DFT results

At the r²SCAN+rVV10 level, Nb4CoAg2 (Cmmm) shows a volume per atom of 16 Å³ per atom. At the r²SCAN+D3(BJ) level, InSb3S2Te4 (Pm) shows a volume per atom of 30 Å³ per atom. At the r2SCAN level, SrSc4Ni5 (P4/mmm) shows a volume per atom of 17 Å³ per atom. At the PBEsol level, Li2Sn3PbCl10 (P1) shows a volume per atom of 27 Å³ per atom. According to PBEsol, Rh3Al (Pmmn) has a volume per atom of 14 Å³ per atom. At the PBEsol level, Sn4GeC3 (Cm) shows a volume per atom of 19 Å³ per atom. According to PBEsol, elpasolite Cs2NaLaCl6 has a volume per atom of 32 Å³ per atom. According to r2SCAN, ZrCrMo5P4 (Amm2) (remark: doubtful) has a volume per atom of 15 Å³ per atom.